Simulation summary

Within RPBE//rev-vdW-DF2, CH3CH(CH3)OH(ads) → CH3CH(CH3)O(ads) + H(ads) on Ru(0001) at a PF3 precoverage of 2.9 nm⁻² (cell cross-section 1.02 nm^2) is found to have an energy barrier for the surface reaction from the adsorbed initial state of 0.99 eV and a ΔE_TS relative to the clean surface (gas-phase reference for both) of 0.12 eV.
the reaction Mo((CH3)3CN)2(N(CH3)2)2* → Mo((CH3)3CN)2(N(CH3)2)* + N(CH3)2* on Mo(321) precovered with 3.0 N(CH3)2 per nm² (cell cross-section 1.67 nm^2) was studied in rev-vdW-DF2 (remark: this method missed its lab check on clean surfaces' barriers; the program warned about an electronic state; an adsorbed state may be short-lived), where its energy barrier for the surface reaction from the adsorbed initial state equals 1.02 eV.
the surface reaction Ir(acac)(CO)2* → Ir(CH3C(O)CC(CH3)O)(CO)2* + H* on the Ir(111) surface carrying 7.4 preadsorbed O per square nanometre (1.61 nm² cell, acac: acetylacetonate) was studied in RPBE//rev-vdW-DF2 (remark: the barrier may be far too high, as the path may not begin at the reactant's lowest pose; the reactant is unbound in this method, so this means little), where its energy barrier for the surface reaction from the adsorbed initial state equals 2.23 eV.